Simulation summary

| Crystal | Symmetry | System | Method | Remark | Total magnetic moment per atom [μB per atom] |
|---|---|---|---|---|---|
| VO | No. 139 | - | DFT-PBE | - | 0.00 |
| LiCrAsBr | P3m1 | on the lattice of LiCrAsI | DFT-PBE | - | 0.75 |
| LaFe3B4O12 | R32 | +0.75% biaxial strain in the (0001) plane | rSCAN | not the ground state | 0.75 |
| V4GaTe8 | No. 216 | - | DFT (LDA) | - | 0.46 |
| CoPdMn | No. 164 | - | DFT-r2SCAN | not the ground state | 1.90 |
| Co3Au3Sn2 | No. 160 | - | DFT-r2SCAN | - | 0.60 |
| Nb3VSe6 | No. 182 | uniaxial strain ε = +1.5% along [1-100] | DFT-PBEsol | - | 0.20 |
| MnFe4Co2 | Fmm2 | +0.8% biaxial strain in the (001) plane | DFT-PBE | - | 2.04 |
| MgCoF4 | Cmmm | - | PBEsol+U | - | 0.50 |
| RbK3Cr2F12 | P-4m2 | - | DFT-r2SCAN | - | 0.22 |
| rhombohedral LaCrO3 | - | uniaxial strain ε = +1.5% along [0001] | DFT-PBEsol | - | 0.00 |
| CuMnSb | No. 119 | uniaxial strain ε = -2% along [110] | DFT-PBE | - | 0.00 |
| FePS4 | - | 2D sheet, at the lattice parameters of NiPS4 | DFT-HSE06 | - | 0.17 |
| PbSrRu2O6 | Imm2 | on the lattice of BaSrRu2O6 | DFT-PBEsol | - | 0.33 |
| P2TaOsO8 | No. 82 | - | DFT-PBE | - | 0.25 |
| FeTe2 | No. 164 | - | rev-vdW-DF2 | not the ground state | 0.34 |